amorphous InGaZnO4 of low density (4.75 g/cm³), Zn atom (bonded to 4 O; 3.40 Å from the defect) at an O vacancy holding one H (charge +1; as H on metal; the missing O was bonded to 2 In and 1 Ga; nearest metals Ga at 1.8 Å, In at 2.3 Å, In at 2.4 Å, Ga at 3.3 Å and Zn at 3.4 Å) | LAK on r²SCAN geometries (remark: such values missed their lab check; a learned potential made the glass) | zinc-67 quadrupolar coupling C_Q 44.3 MHz